Simulation summary

Compound	Space group	Case	Method	Remark	Result
Si2CN4	Aea2	Mo_i	DD-RSH-CAM	a lower state may be missing; a further charge may be stable; this method missed its lab check	highest stable charge state 3 e
BiSbTe3	P2/m	vanadium dopant on a Bi site, atomically ordered alloy	r²SCAN+rVV10 with HSE06 band edges	this method missed its lab check	highest stable charge state 0.00 e; lowest stable charge state -1 e
Al7BN8	Cm	Sc_Al, ordered compound, not a random alloy, Wyckoff site 4b, 4 × N at d_avg = 1.90 Å	HSE06	a charge may not be stable; a further charge may be stable	highest stable charge state 2 e
B-Nb2O5	-	Cu_Nb	r²SCAN with HSE06 band edges	a further charge may be stable; this method missed its lab check	highest stable charge state 3 e; lowest stable charge state -4 e
cubic SrTiO3	Pm-3m	interstitial Pd	r²SCAN with HSE06 band edges	a lower state may be missing; a further charge may be stable	highest stable charge state 2 e; lowest stable charge state 0.00 e
zircon-type HfSiO4	-	vanadium dopant on a Si site	HSE06	this method missed its lab check	highest stable charge state 1 e; lowest stable charge state -2 e
ordered inverse spinel Zn2SnO4	P4122	N_i	DD-RSH-CAM	a lower state may be missing; a further charge may be stable; this method missed its lab check	highest stable charge state 3 e
In4AsP3	P-43m	Ag_i, atomically ordered alloy	DD-RSH-CAM	a lower state may be missing; this method missed its lab check	highest stable charge state 1 e; lowest stable charge state 0.00 e
InAl3P4	P-43m	Ru_Al, atomically ordered alloy	r²SCAN with HSE06 band edges	-	highest stable charge state 1 e
MgZnSe2	P-4m2	Sn_Mg, atomically ordered alloy	HSE06	a further charge may be stable	highest stable charge state 2 e; lowest stable charge state 0.00 e
MgZn3Se4	P-43m	Mo_Zn, atomically ordered alloy	DD-RSH-CAM	-	highest stable charge state 2 e; lowest stable charge state -1 e
cubic Y2O3	Ia-3	interstitial Mn	r²SCAN with HSE06 band edges	a lower state may be missing	highest stable charge state 4 e
Al8SbAs7	F-43m	Se on Sb's site, an ordered alloy	HSE06	this method missed its lab check	highest stable charge state 1 e; lowest stable charge state 0.00 e
MgZnO2	Pmc21	Na_i, atomically ordered alloy	DD-RSH-CAM	a lower state may be missing; this method missed its lab check	highest stable charge state 1 e; lowest stable charge state 0.00 e
HfZrO4	P21	C_Hf, atomically ordered alloy	HSE06	a further charge may be stable; the carriers may be the host's own; a charge may not be stable	highest stable charge state 3 e
In3AlAs4	P-43m	Ag_i, atomically ordered alloy	DD-RSH-CAM	a lower state may be missing; this method missed its lab check	highest stable charge state 1 e; lowest stable charge state 0.00 e
CuAu-ordered GaAlAs2	P-4m2	Re_Al, atomically ordered alloy	r²SCAN with HSE06 band edges	a charge may not be stable	highest stable charge state 2 e; lowest stable charge state -1 e
GaAl7N8	Cm	Er_Al, chemically ordered alloy, 2a site, 4 N neighbors, mean bond length 1.90 Å	r²SCAN with HSE06 band edges	a further charge may be stable	highest stable charge state 1 e; lowest stable charge state 0.00 e
GaAl3P4	P-43m	Mg on Al's site, an ordered alloy	r²SCAN with HSE06 band edges	a further charge may be stable; this method missed its lab check	highest stable charge state 0.00 e; lowest stable charge state -1 e
InAlP2	P-4m2	Zr_Al	DD-RSH-CAM	this method missed its lab check	highest stable charge state 1 e; lowest stable charge state -1 e
hexagonal La2O3	P-3m1	Ba_La	DD-RSH-CAM	the carriers may be the host's own; a charge may not be stable; a further charge may be stable; this method missed its lab check	highest stable charge state 2 e
Bi3SbTe6	R-3m	As_i, atomically ordered alloy	DD-RSH-CAM	a lower state may be missing; a further charge may be stable; this method missed its lab check	highest stable charge state 3 e; lowest stable charge state -1 e
Ge4Se3S	P-1	Ga_Ge, ordered alloy, Wyckoff position 2i with 1 S and 2 Se neighbors at an average distance of 2.53 Å	DD-RSH-CAM	this method missed its lab check	highest stable charge state 1 e; lowest stable charge state -1 e
As2Se3	C2/m	Pb on As's site, on the 4i site with 3 Se neighbours at a mean 2.47 Å	r²SCAN+rVV10 with HSE06 band edges	this method missed its lab check	highest stable charge state 0.00 e; lowest stable charge state -1 e
Zn4SeS3	P-43m	interstitial Na, an ordered alloy	HSE06	a lower state may be missing; this method missed its lab check	highest stable charge state 1 e; lowest stable charge state 0.00 e
MgAl2O4 spinel	-	Re_Al	DD-RSH-CAM	the carriers may be the host's own; a charge may not be stable	highest stable charge state 4 e
InAl3As4	P-43m	Re_Al, atomically ordered alloy	r²SCAN with HSE06 band edges	-	highest stable charge state 2 e; lowest stable charge state -1 e
polar orthorhombic HfO2	Pca21	Mn_i	r²SCAN with HSE06 band edges	a lower state may be missing; a further charge may be stable	highest stable charge state 4 e; lowest stable charge state -3 e
CaF2	Fm-3m	Nb_Ca	DD-RSH-CAM	-	highest stable charge state 3 e; lowest stable charge state -1 e
zinc-blende ZnS	-	O_i	HSE06	a lower state may be missing; this method missed its lab check	highest stable charge state 1 e; lowest stable charge state -2 e
CdTe	-	Li_Cd	r²SCAN+rVV10 with HSE06 band edges	this method missed its lab check	highest stable charge state 0.00 e; lowest stable charge state -1 e